First-principles data

LAK gives PtCuAl3 in P-3m1 a density of electronic states g(E) within roughly 0.4 eV on either side of the Fermi level of 0.171 states/eV per atom.
r2SCAN+rVV10 predicts that P substituting for Ge in Ti4GeC3 in P-43m (1 in 4) has a theoretical electronic gap between occupied and empty levels of 0.000 eV.
GGA-PBE gives the (100) face of SnGeSi in C2/m, no. 12 (6.2 Å film, hydrogen-capped) (remark: doubtful: it includes the strain energy of another functional's geometry) a surface energy referenced to the bulk and molecular H2 of 0.300 J/m².
DFT-LDA predicts that the (010) face of Ta2O5 in Cmmm, no. 65 (6.5 Å film) has an electron affinity of 4.06 eV. In experiments on Ta2O5 (phase not stated), the electron affinity is 3.3 eV.
GGA-PBE predicts that a B-for-C substitution (B_C) (next to 1 Si) in Sn2Si3C2Ge3 in P1, no. 1 (1 in 6) has a density of electronic states g(E) within roughly 0.4 eV on either side of the Fermi level of 0.120 states/eV per atom.
rVV10 predicts that a free-standing 2D crystal of FeOCl in Pmmn, no. 59 (2 layers) (remark: not the ground state) has a density of electronic states g(E) within roughly 0.2 eV on either side of the Fermi level of 0.951 states/eV per atom, a spin polarisation in the vicinity of the Fermi level of -44.61 % and a largest atomic spin magnetic moment of 3.142 μB.
PBE+D3 predicts that Cu2O in Pn-3m, no. 224 has a theoretical energy band gap of 0.56 eV. As measured, it has a band gap of 2.1 eV (cuprite).
r²SCAN predicts that a Ga-for-Au substitution (Ga_Au) (13-fold site) in Au5Cd8 in I-43m, no. 217 (1 in 10) (remark: doubtful) has a density of electronic states g(E) within roughly 0.4 eV on either side of the Fermi level of 0.173 states/eV per atom.